DFT results

Ni₃Se₂S in No. 194 was studied in DFT (r2SCAN), where its E_f equals -0.38 eV/atom.